DFT results

Al4S2Te3Se (P1) was studied in SCAN+rVV10, where its mixing enthalpy with respect to Imm2 Al2SSe2 and Imm2 Al2STe2 equals 10.32 meV per atom.